Computed values

Mg substituting for Ti (site 1 of 2) in TiAl3 (I4/mmm) (25% Mg) was studied in HSE06 hybrid DFT, where its density of states within about 0.4 eV of the Fermi level equals 0.341 states/eV per atom.